Computed values

According to HSE, TiRhPt [Imm2] (remark: without LO-TO splitting) has a maximum zone-center phonon frequency (no LO-TO splitting) of 238 cm^-1. According to SevenNet-0 (machine-learned potential), PtNiGe2Si2 [R-3m, #166] has a G_VRH of 16.78 GPa, a VRH-averaged elastic modulus E of 48.23 GPa, a C11 of 136.3 GPa, a C12 of 107.5 GPa, a C13 of 128.4 GPa and a C33 of 200.2 GPa. At the MS-B86bl level, ZrTi2AlB [P4/mmm, #123] shows a formation energy per atom of -0.4 eV/atom. According to HSE, SrCo3Ga2 [P6/mmm, #191] (lattice fixed to that of SrIr3Ga2) has a DOS near EF (about ±0.2 eV) of 0.233 states/eV per atom, a spin polarisation near the Fermi level of 79.14 % and a maximum site-projected spin moment of 1.871 μ_B.